Task: estimate the HSE06@PBE result for SnGeO4 (space group Cmmm) (+1% strain applied along the [100] axis).
Answer: calculated electronic band gap 2.28 eV